In experiments on KCu3S2 (CsAg3S2 type, C2/m), the density is 4.46 g/cm³ (X-ray density, X-ray diffraction). potassium copper sulfide (KCu$_{3}$S$_{2}$) (No. 164) was studied in r2SCAN+rVV10, where its density equals 3.64 g cm⁻³, its energy above the lowest-energy combination of other phases equals 25 meV per atom and its cohesive energy per atom equals 3.81 eV per atom.
Sb$_{2}$SeBr (No. 166) was studied in HSE06, where its calculated VBM–CBM gap equals 0.21 eV.
Within r²SCAN, CrNiBO$_{4}$ (No. 62) (remark: the magnetic order is undecided) is found to have a largest local moment of 2.38 μB, a magnetization of 0.00 T and a lowest energy among non-FM spin configurations, referenced to FM of -45 meV per magnetic atom.
Li2NiZrO4 (P4/mmm) was studied in PBE, where its density equals 4.97 g cm⁻³, its energy above the lowest-energy combination of other phases equals 149 meV per atom and its cohesive energy per atom equals 5.45 eV per atom.
strontium scandium vanadium oxide (Sr$_{2}$ScVO$_{6}$) (No. 12) was studied in r²SCAN, where its net magnetic moment μ equals 0.00 μB per atom.
ordered ZrI$_{1.5}$Br$_{0.5}$ (No. 8) was studied in r2SCAN+rVV10, where its density equals 5.80 g cm⁻³, its energy above the lowest-energy combination of other phases equals 21 meV per atom and its cohesive energy per atom equals 4.11 eV per atom.
Within r²SCAN, cesium magnesium arsenide (Cs$_{2}$MgAs$_{2}$) (No. 152) is found to have a density of 3.87 g cm⁻³, an energy above the lowest-energy combination of other phases of 232 meV per atom and a cohesive energy per atom of 2.27 eV per atom.
CsBaPoF (P4/nmm) was studied in r²SCAN, where its formation energy from the elements equals -2.27 eV per atom.
silver vanadium fluoride (Ag$_{6}$V$_{2}$F$_{9}$) (No. 2) was studied in r2SCAN+U, where its density equals 6.38 g cm⁻³, its energy above the lowest-energy combination of other phases equals 33 meV per atom and its density of states at the Fermi level equals 0.18 per eV per atom.
Within r²SCAN, Mn$_{3}$AsSe$_{2}$ (No. 160) is found to have a net magnetic moment μ of 0.67 μB per atom.
sodium rhenium oxide (Na$_{5}$ReO$_{6}$) (No. 12) was studied in r²SCAN, where its net magnetic moment μ equals 0.00 μB per atom.
Within r²SCAN, trigonal ZrLi$_{2}$F$_{6}$ is found to have a net magnetic moment μ of 0.00 μB per atom.